Ti2Cu2C (space group R-3m) by GGA-PBEsol => mean density of states in a window of roughly ±0.2 eV centred on EF 0.556 states/eV per atom, arithmetic mean of the Voigt and Reuss shear moduli 53.39 GPa, Young's modulus (Voigt–Reuss–Hill average) 142.6 GPa, elastic modulus C11 229.2 GPa, elastic modulus C12 74.29 GPa, elastic modulus C13 123.1 GPa
ordered In0.2Al0.8Sb0.4P0.6 (space group Cm) by PBEsol+D3(BJ) => effective mass of electrons 0.34 m0
NaTlAg2Te2 (space group P-3m1) by TM => computed band gap Eg 0.39 eV
BaTiS3 (space group R-3c) by r2SCAN meta-GGA (remark: doubtful: the gap is so narrow that the bands may be inverted) => hole effective mass (harmonic mean over directions) 1.097 m0